DFT results

Task: estimate the HSE06 on r²SCAN geometries result for an O atom (bonded to 1 Ga and 2 Zn; 3.36 Å from the defect) at an O vacancy (charge 0; the missing O was bonded to 4 Zn; nearest metals Zn at 1.5 Å, Zn at 1.8 Å, Zn at 1.9 Å, Zn at 2.5 Å and Zn at 3.3 Å) in amorphous Ga-Zn oxide (Ga:Zn = 1:5) (remark: such values missed their lab check; a learned potential made the glass).
Answer: NQCC C_Q for ¹⁷O 6.14 MHz

Task: estimate the r²SCAN+rVV10 result for the band of the rock of CH2 bonded to two C (mixed with the rock of CH3 bonded to C; the lower in wavenumber of 2 such; one mode per cell) at the reacting site after the step Ru(EtCp)2 → C14H17Ru* + H* (Ru(EtCp)2 dissociates at a C-H bond of an ethyl's CH3) on iridium(111) carrying a quarter monolayer of oxygen in fcc hollows, (2×2) (1.0 nm² cell) (remark: not checked against measurements; the product may have lower forms).
Answer: IR intensity per cell with the field normal to the surface 0.4 km/mol

Q: What does r2SCAN meta-GGA give for a Ru interstitial defect in orthorhombic lead(II) zirconate?
A: The nearest-neighbor Ru-O distance (charge state +5) is 1.91 Å, the nearest-neighbor Ru-O distance (charge state +2) is 2.13 Å, the nearest-neighbor Ru-O distance (charge state +1) is 2.15 Å, the nearest-neighbor Ru-O distance (charge state 0) is 2.15 Å, the nearest-neighbor Ru-O distance (charge state -2) is 2.13 Å and the nearest-neighbor Ru-O distance (charge state -4) is 2.14 Å.

Task: estimate the r2SCAN meta-GGA result for F-43m GaP containing 3.9×10²⁰ cm⁻³ of Si_Ga defects (1.56% of Ga sites) (periodic array of neutral dopants, at the undoped r2SCAN lattice, no spin-orbit coupling) (remark: not checked against measurements).
Answer: energy of the L-point electron valley measured from the conduction-band edge, without doping 0.184 eV, L-valley energy relative to the conduction band edge (doped minus undoped) 0.015 eV, E_c(Γ) − E_CBM in the undoped host 0.486 eV and doping-induced shift of the Γ valley relative to the conduction band edge -0.003 eV

Q: What does HISS give for substitutional As on the Al site near the interface of Al₂O₃ on cation-terminated In₀.₅Ga₀.₅As(001) (1.5 Å into the amorphous Al2O3 from interface 1, the upper cation-terminated (001) face of In0.5Ga0.5As against Al2O3, at a site bonded to 4 O) (remark: one site in one model; one charge is only metastable; includes a wider rearrangement of the stack; not converged with the cell's size; the same calculation in HSE06 missed its lab check)?
A: The 0/-2 CTL relative to the In₀.₅Ga₀.₅As VBM is 1.79 eV and the -1/-2 CTL relative to the In₀.₅Ga₀.₅As VBM is 1.78 eV.

Q: What does r2SCAN meta-GGA give for a Ni interstitial defect in cubic dysprosium sesquioxide?
A: The Bader charge on Ni for defect charge state q = +4 is 1.36 e, the Bader charge on Ni for defect charge state q = +3 is 1.21 e, the Bader charge on Ni for defect charge state q = +2 is 1.06 e, the Bader charge on Ni for defect charge state q = +1 is 0.57 e and the Bader charge on Ni for defect charge state q = 0 is 0.07 e.

Task: estimate the DFT-LDA result for a bilayer of ZrSSe (Se-Zr-S from the bottom) on ZrS2 in AbC BcA stacking (sites lettered from the bottom, anions in capitals, strained to a common lattice) (remark: not checked against measurements).
Answer: ΔE relative to AbC AbC stacking 45.74 meV per unit cell, vertical separation between the closest atomic planes of neighboring layers 2.991 Å, Δφ (electrostatic potential in vacuum, above minus below) 101.0 mV, interlayer shear frequency ω_S in the rigid-layer model 9.3 cm⁻¹ and rigid-layer breathing mode frequency 37.6 cm⁻¹

Q: What does rev-vdW-DF2 give for V adatom/4H-SiC(0001):H (one H on each outermost Si) (remark: the same calculation in r2SCAN+rVV10 missed its lab check on barriers)?
A: The lowest-barrier direction's hop activation energy is 0.198 eV.

Task: estimate the DD-PBE0 on r²SCAN geometries result for amorphous Ta₂O₅ with one added Ir atom (mean over cells' lowest sites) (remark: not checked against measurements; a learned potential made the glass).
Answer: (1+/3+) charge transition level above the VBM 3.02 eV and (1-/1+) charge transition level above the VBM 3.74 eV

Task: estimate the RPBE//rev-vdW-DF2 result for CCCC(CF₃)O adsorbed on Al/Cu-terminated θ-CuAl₂ (101) slab (remark: the same calculation in rev-vdW-DF2 missed its lab check; the surface itself rearranges).
Answer: E_f (vs. CH₄(g), H₂O(g), HF(g), H₂(g)) 10.73 eV

Task: estimate the HSE06 hybrid DFT result for a substitutional S impurity at the N site paired with a vacant Ga site in wurtzite gallium mononitride (P6₃mc) (charge 0, spin 1, about C1 symmetry, nucleus: Ga with 4 N at 1.93 to 1.96 Å, 1.93 Å from the atom with the most spin, the lower in isotropic coupling's size of 2 such).
Answer: ⁶⁹Ga nuclear quadrupole coupling eQV_zz/h 11.4 MHz, η_EFG 0.10, N↑ − N↓ in the atom's Voronoi cell -0.004 electrons, s-projected spin magnetization within the atom's PAW sphere -0.006 electrons, p-projected spin magnetization within the atom's PAW sphere -0.011 electrons and integrated d spin density inside the atomic PAW sphere 0.009 electrons

Q: What does rev-vdW-DF2 give for an ordered monolayer of the thiol C10H5F17S (R-SH → RS* + ½ H2, R = 1H,1H,2H,2H-perfluorodecyl) on bare Re(0001) (3.05 molecules per nm², 1 per cell) (remark: this kind of calculation missed its lab check; such changes were mostly too negative)?
A: The work function shift relative to the uncoated surface is -0.25 eV.

Q: What does r²SCAN on HSE06 geometries give for a substitutional Ca impurity at the Al site paired with a substitutional Hf impurity at the Al site in wurtzite aluminium nitride (P6₃mc) (charge +1, spin 1/2, about C1 symmetry, nucleus: Al with 4 N at 1.85 to 1.90 Å, 1.9 Å from the atom with the most spin, the higher in isotropic coupling's size of 2 such) (remark: the isotropic part lacks core polarization)?
A: The ²⁷Al isotropic hyperfine coupling constant is -26.5 MHz and the ²⁷Al dipolar hyperfine coupling b (A_∥ = a_iso + 2b) is 0.55 MHz.

Task: estimate the r2SCAN meta-GGA result for C_Si substitution at the coincidence-site-lattice interface between tetragonal MoSi₂(110) and bcc Ta(110) (one solute atom per 1.06 nm², matched at 3:7 surface cells, rotated by 24.7°, Ta strained by 1.4% and -3.1%) (remark: not checked against measurements; an idealized interface, with no sites tried inside the Ta; the conductor would break within itself first).
Answer: ΔE_FS of a substitutional solute, bulk MoSi₂ site to MoSi₂ fracture surface (negative if bound) -1.61 eV

Task: estimate the harmonic transition-state theory on RPBE//rev-vdW-DF2 result for SiCl₃F* → SiCl₂F* + Cl* on Si-terminated HfSi(210) (b < c < a) (remark: the saddle is mainly another motion than the bond's breaking; the reactant is unbound in this method, so this means little).
Answer: base-10 logarithm of the forward reaction rate constant in s⁻¹ at 200 °C 8.4, base-10 logarithm of the forward reaction rate constant in s⁻¹ at 300 °C 9.1 and base-10 logarithm of the forward reaction rate constant in s⁻¹ at 400 °C 9.6

Task: estimate the LAK on r²SCAN geometries result for a Zn atom (bonded to 4 O; 2.44 Å from the defect) at interstitial H (charge +1; as a hydroxyl; nearest metals Ga at 2.3 Å, Zn at 2.4 Å, Zn at 2.5 Å, Ga at 2.7 Å and Ga at 2.8 Å) in amorphous gallium zinc oxide with an atomic Ga:Zn ratio of 1:1 (remark: such values missed their lab check; a learned potential made the glass).
Answer: QCC C_Q for Zn-67 24.3 MHz